Calculated properties

| crystal | space group | functional | result | experiment |
|---|---|---|---|---|
| Ti2Zn3Al3 | Pmmm | DFT-r2SCAN | theoretical density 5.19 g/cm3; signed distance to the hull of all other phases (positive above) -6 meV/atom; cohesive energy per atom 3.47 eV atom⁻¹; density of states at the Fermi energy 0.35 per eV per atom | - |
| NaCl-type MgSe | - | r²SCAN+rVV10 | theoretical density 4.23 g/cm3; signed distance to the hull of all other phases (positive above) -720 meV/atom; cohesive energy per atom 3.73 eV atom⁻¹ | density = 4.21 g/cm³ (rock salt); MgSe (phase not stated): cohesive energy = 662 kJ/mol (heats of formation) |
| HfTaCP | Pm | DFT-r2SCAN | theoretical density 11.78 g/cm3; cohesive energy per atom 7.40 eV atom⁻¹; density of states at the Fermi energy 0.127 per eV per atom | - |
| GaN | P42/mnm | DFT-r2SCAN | theoretical density 5.82 g/cm3; signed distance to the hull of all other phases (positive above) 56 meV/atom; cohesive energy per atom 4.38 eV atom⁻¹ | GaN (P63mc): cohesive energy = 204.7 kcal/mol (298 K); GaN (zincblende, wurtzite): density = 6.1 g/cm³ (300 K) |